Computed values

Task: estimate the r2SCAN result for Na4WSe4S (P-1).
Answer: total magnetic moment per atom 0.00 Bohr magnetons per atom

Task: estimate the r2SCAN result for the Fe-Al compound Fe8Al (R-3).
Answer: total magnetic moment per atom 2.25 Bohr magnetons per atom

Task: estimate the r2SCAN result for Ba3B2 (barium boride) (I4/mmm) (remark: the magnetic order is undecided).
Answer: total magnetic moment per atom 0.12 Bohr magnetons per atom

Q: What does r2SCAN give for Ba3HfO5 (barium hafnium oxide) (C2)?
A: The total magnetic moment per atom is 0.00 Bohr magnetons per atom.

Q: What does PBEsol give for Sc3Nb4FeC8 (scandium niobium iron carbide) (R-3m)?
A: The total magnetic moment per atom is 0.00 Bohr magnetons per atom.

Task: estimate the r²SCAN+rVV10 result for ZnZrTe3 (zinc zirconium telluride) (P21/m).
Answer: total magnetic moment per atom 0.00 Bohr magnetons per atom

Q: What does r2SCAN give for YAl4N5 (yttrium aluminum nitride) (R3m)?
A: The total magnetic moment per atom is 0.00 Bohr magnetons per atom.

Task: estimate the r2SCAN result for Mn3CoGa2 (Cmmm).
Answer: total magnetic moment per atom 2.06 Bohr magnetons per atom